Formula & Space group & System & Method & Work function [eV] \\
\hline
fluorite-type AuIn2 & - & (111) facet & PBE & 3.94 \\
CaPdH & No. 63 & (010) facet & r2SCAN & 2.50 \\
Ba3ScTe2Se3 & No. 193 & (10-10) facet & r2SCAN+rVV10 & 2.21 \\
Li2PtAs & No. 216 & (110) facet & r2SCAN+rVV10 & 3.68 \\